r2SCAN+rVV10 gives the (001) surface of Sc3RuSi3 [Pnma] a work function of 3.62 eV.